Task: estimate the rev-vdW-DF2 result for SiCl(CH3)2 adsorbed on Ru(0001).
Answer: shortest Si–Ru bond length between adsorbate and surface 2.38 Å, shortest Cl–Ru bond length between adsorbate and surface 2.47 Å, adsorbate C–Si bond length 1.89 Å and adsorbate Si–Cl bond length 2.27 Å

Task: estimate the r²SCAN+rVV10 result for SiF2 adsorbed on bare RuAl(110) (coverage 1.00 per nm², intact).
Answer: shortest bond from adsorbate Si to surface Ru 2.36 Å and largest change in Si-F bond length on adsorption 0.008 Å

Q: What does rev-vdW-DF2 give for SiH adsorbed on Ru/Si-terminated CsCl-type RuSi(110)?
A: The shortest Si–Ru bond length between adsorbate and surface is 2.33 Å, the shortest bond between an Si atom of the adsorbate and an Si atom of the surface is 2.53 Å and the adsorbate Si–H bond length is 1.50 Å.